DFT results

Pd$_7$In, (100) film, ≈8 Å thick, In → Cd substitution at the outermost In sites | r²SCAN-L | E$_{vac}$ − E$_F$ 4.88 eV
Si$_2$C(1 0 0) surface (I-4m2, tetragonal), slab thickness = 6.5 Å | HSE06 hybrid DFT (remark: doubtful: the k-mesh, or the interpolation on it, may be too coarse) | E$_{vac}$ − E$_F$ 4.57 eV
ZrSn2S2Se4, As substituting for Se (site 4 of 4) in a sheet, 1 in 12 | HSE06 hybrid DFT (remark: doubtful: the k-mesh, or the interpolation on it, may be too coarse) | E$_{vac}$ − E$_F$ 6.21 eV
Ti$_3$TaIn$_2$(1 1 0) surface (P4/mmm, tetragonal), slab thickness = 4.6 Å | r2SCAN meta-GGA | E$_{vac}$ − E$_F$ 4.25 eV
ordered Cs$_{1.5}$Rb$_{1.5}$Bi, (11-20) film, ≈10 Å thick, Cs → Na substitution at the outermost Cs sites | optB88-vdW (remark: doubtful) | E$_{vac}$ − E$_F$ 2.34 eV
SrCa2Al (P4mm), (110) surface, 5.4 Å film | HSE06 hybrid DFT | E$_{vac}$ − E$_F$ 2.75 eV
MgSc$_3$Fe$_2$(1 1 0) surface (P4/mmm, tetragonal), slab thickness = 11.0 Å | DFT-LDA | E$_{vac}$ − E$_F$ 2.92 eV
Hf$_3$RuCu$_2$(1 0 1) surface (P4/mmm, tetragonal), slab thickness = 9.1 Å | r2SCAN meta-GGA | E$_{vac}$ − E$_F$ 3.98 eV
Ca$_6$Zn$_5$Sn(0 0 1) surface (Immm, orthorhombic), slab thickness = 7.7 Å | r2SCAN meta-GGA | E$_{vac}$ − E$_F$ 3.16 eV
Ca$_5$ZnIn$_4$(1 1 0) surface (P4/mmm, tetragonal), slab thickness = 5.3 Å | r²SCAN+SOC (remark: doubtful: the cells may differ in a second way, such as a distortion that only some of them made, so their differences needn't come from the stated change) | E$_{vac}$ − E$_F$ 2.98 eV
Ta5Nb3 (P4/mmm), (110) surface, 11.6 Å film | HSE06 hybrid DFT | E$_{vac}$ − E$_F$ 4.81 eV
orthorhombic BaVS$_3$(1 1 0) surface, slab thickness = 11.5 Å | DFT (PBEsol) | E$_{vac}$ − E$_F$ 3.45 eV
CaMg$_3$Zn(0 1 0) surface (P2$_1$/m, monoclinic), slab thickness = 8.5 Å | DFT-LDA | E$_{vac}$ − E$_F$ 3.51 eV
BaGa3 (P63/mmc), (10-11) surface, 14.5 Å film | DFT (PBEsol) | E$_{vac}$ − E$_F$ 3.56 eV
La$_3$Ga$_3$Ge(0 1 0) surface (Imm2, orthorhombic), slab thickness = 11.1 Å | DFT (PBEsol) | E$_{vac}$ − E$_F$ 3.41 eV
ordered FeGe$_{0.5}$Si$_{0.5}$(1 1 0) surface (P4/mmm, tetragonal), slab thickness = 5.9 Å | r2SCAN meta-GGA (remark: doubtful) | E$_{vac}$ − E$_F$ 4.43 eV